Calculated properties

* tetragonal chromium aluminum silicide Cr6AlSi in #123: PBEsol (remark: doubtful) net spin moment 0.54 μ_B/atom
* L12 Rh3Ta: mTASK DOS within ~0.2 eV of E_F 0.450 states/eV per atom, mean magnitude of the group velocity on the Fermi surface 6.022 10⁵ m/s
* tetragonal BeK2GeTe4 in #82, (001)-plane biaxial strain: +2%: r2SCAN relative change in the (001) interplanar spacing -2.640 %
* K2TiTeO6 in Fm-3m: LDA (remark: doubtful) harmonic mean of the directional hole effective masses 1.249 m0
* orthorhombic lutetium gallium telluride LuGaTe3 in #36: rVV10 min. optical phonon freq. at Γ (imag. as negative) 25.67 cm^-1
* rhombohedral indium tin antimonide InSnSb2 in #166: PET-OMat-S (machine-learned potential) elastic tensor component C44 33.61 GPa, ν_VRH 0.358, v_L (polycrystal) 3.316 km/s, speed of sound (shear waves, polycrystal) 1.560 km/s, Debye temperature Θ_D from the average sound velocity 170.1 K
* monoclinic GaIn3As3Sb in #6, uniaxial [001] strain of -1.5%: PET-OMat-S (machine-learned potential) atomic volume 29.6 Å^3/atom
* trigonal tin rhenium molybdenum sulfide Sn2ReMoS8 in #156: r2SCAN DOS within ~0.4 eV of E_F 0.198 states/eV per atom